Compound  Space group  Case  Method  Remark  ⁶⁹Ga isotropic hyperfine coupling [MHz]  ⁶⁹Ga anisotropic hyperfine parameter b (A∥ = a + 2b) [MHz]
wurtzite GaN  P6_3mc  Cd dopant on a Ga site adjacent to a Sc dopant on a Ga site (Cd_{Ga}–Sc_{Ga}), charge 0, spin 1/2, about Cs symmetry, nucleus: Ga with 4 N at 1.93 to 1.95 Å, 1.95 Å from the atom with the most spin, mean of 2 alike  PBEsol on HSE06 geometries  the isotropic part lacks core polarization  -45.0  1.80
cubic GaP  -  P antisite on the Ga site (P_{Ga}), charge +1, spin 1/2, about C3v symmetry, nucleus: Ga with 4 P at 2.36 Å, 5.87 Å from the atom with the most spin, mean of 3 alike  PBEsol on HSE06 geometries  the isotropic part lacks core polarization  46.2  1.93
β-Ga2O3  C2/m  Ca dopant on a Ga site adjacent to an O vacancy (Ca_{Ga}–V_{O}), charge +2, spin 1/2, on the Ga site with 4 O at a mean 1.84 Å and the O site with 3 Ga at a mean 1.91 Å, about C1 symmetry, nucleus: Ga with 4 O at 1.83 to 1.86 Å, 3.36 Å from the atom with the most spin  r²SCAN on HSE06 geometries  the isotropic part lacks core polarization; in a test radical the isotropic part was over 25% off the all-electron value  -21.0  0.65